an optimally tuned hybrid with spin-orbit coupling run on CuZn2GaTe4 (I-42m) finished: calculated band gap = 1.66 eV